Zr₄Ca₃SrN₈ [C2/m] | DFT-LDA (remark: doubtful: it includes the strain energy of another functional's geometry) | ΔE_f: -1.94 eV/atom
VNbS₅ [P2₁/m], 2D form, 1 layer | DFT-LDA (remark: doubtful: it includes the strain energy of another functional's geometry) | ΔE_f: -1.06 eV/atom
Zr₂YCa₃N₆ [C2/m] | DFT (PBEsol) | ΔE_f: -1.49 eV/atom
Nb₅Te₄ [I4/m] | HSE06 hybrid DFT | ΔE_f: -0.52 eV/atom
Al₂Ga₂PSb₂As [Pmm2] | PET-OMat-S (machine-learned potential) | ΔE_f: -0.26 eV/atom
YNaSSe [R3m] | HSE06 hybrid DFT | ΔE_f: -2.00 eV/atom
MnRh3Pt [P21/m] | DFT (PBEsol) (remark: not the ground state) | ΔE_f: -0.10 eV/atom
CdSnSeTe [R3m] | rev-vdW-DF2 | ΔE_f: -0.21 eV/atom
Mo₂C [P3̄1m] | r2SCAN meta-GGA | ΔE_f: -0.15 eV/atom; vs experimental value: Mo2C (β, hexagonal, P63/mmc): formation enthalpy -46 kJ/mol (298 K)
Ga₂InZnBa [Imm2] | r2SCAN meta-GGA | ΔE_f: -0.45 eV/atom
BiSb₃SeTe₅ [Imm2] | r2SCAN meta-GGA | ΔE_f: 0.00 eV/atom
TiPtO4 [I41md] | HSE06 hybrid DFT (remark: doubtful: it includes the strain energy of another functional's geometry) | ΔE_f: -1.84 eV/atom
GaPt₆La₂ [C2/m] | DFT (PBEsol) | ΔE_f: -0.93 eV/atom
Ta₃Sr₄LiO₁₂ [Im3̄m] | DFT (PBEsol) | ΔE_f: -3.01 eV/atom
RuSeTe [P2₁/c] | optB86b-vdW (remark: doubtful: it includes the strain energy of another functional's geometry) | ΔE_f: -0.33 eV/atom
NiLaSi₂ [R3̄m] | HSE06 hybrid DFT (remark: doubtful: it includes the strain energy of another functional's geometry) | ΔE_f: -0.84 eV/atom
Sr2Ca6Ir [Fm-3m] | r2SCAN meta-GGA | ΔE_f: -0.15 eV/atom
TiSe [Pnma] | DFT (PBEsol) | ΔE_f: -1.21 eV/atom; vs experimental value: TiSe (phase not stated): formation enthalpy -222 kJ/mol (298.15 K, provisional value, uncertainty 42 kJ/mol, phase homogeneity range uncertain, calorimetry)
Be₂Cd₅ZnS₄Te₄ [Cm] | r2SCAN meta-GGA | ΔE_f: -0.66 eV/atom
Y₂SiS [I4₁/amd] | DFT-LDA (remark: doubtful: it includes the strain energy of another functional's geometry) | ΔE_f: -1.55 eV/atom
Zr₅Te₆ [P3̄m1] | DFT-LDA (remark: doubtful: it includes the strain energy of another functional's geometry) | ΔE_f: -0.96 eV/atom
Ga₅U₃ [Cmmm] | r2SCAN meta-GGA | ΔE_f: -0.18 eV/atom
Y2IrNi [Amm2] | PET-OMat-S (machine-learned potential) | ΔE_f: -0.66 eV/atom
BaCsTeF [P4/nmm] | DFT (PBEsol) | ΔE_f: -2.13 eV/atom
InZn₂Hf₃ [P4/mmm] | PET-OMat-S (machine-learned potential) | ΔE_f: -0.17 eV/atom
RhTa₅ [P4/mmm] | r2SCAN meta-GGA | ΔE_f: -0.20 eV/atom
Pd₂Pt₄V [C2/m] | optB86b-vdW (remark: doubtful: it includes the strain energy of another functional's geometry) | ΔE_f: -0.26 eV/atom
CaAg2GeF8 [Cmmm] | r2SCAN+SOC (remark: doubtful: it includes the strain energy of another functional's geometry) | ΔE_f: -2.51 eV/atom
NbMo2S5Se [Cm], sheet, 1 layer | r2SCAN+D3(BJ) | ΔE_f: -0.99 eV/atom
ZnMgSr [P6̄m2] | MACE-MPA-0 (machine-learned potential) | ΔE_f: -0.12 eV/atom
Ta₂La₂O₅Se₂ [I4/mmm] | MACE-MPA-0 (machine-learned potential) | ΔE_f: -2.72 eV/atom
Zn₂Cd₂KAs₃ [R3̄m] | PET-MAD-S 1.6 (machine-learned potential) | ΔE_f: -0.37 eV/atom